DFT results

1. CaGeSe2 (Pm): HSE calculated E_gap 1.1 eV